According to r2SCAN+rVV10, InAlSe2 (I4/mcm) has a density of 4.91 g/cm³, an energy above competing phases of 50 meV/atom and a cohesive energy of 3.73 eV/atom.